compound  symmetry  system  theory  computed band gap [eV]
Nb3 Ru1  #63  (001) face, 6.8-Å-thick slab  MS-B86bl  0.00
InGa2Sn  P4/nmm  -  TM  0.00
Co1 Ni2 Si2 Ti1  #11  -  HISS  0.00
CoGa2Al6  Immm  -  PBEsol+DMFT  0.00